Computed values

According to ωB97X-D3(BJ), gaseous Ga(tBu)⁺ (doublet, cation of: (tert-butyl)gallium) has a distance from the gallium centre to a ligand carbon atom of 2.263 angstrom.

According to ωB97X-D3(BJ), gaseous GaMe(OAc) (name: (acetato)(methyl)gallium) has a distance from the gallium centre to a ligand carbon atom of 1.989 angstrom, a distance from the gallium centre to a ligand oxygen atom of 2.052 angstrom, an angle between the Ga–C and Ga–O bonds of 109 ° and an O–Ga–O interatomic angle of 64 °.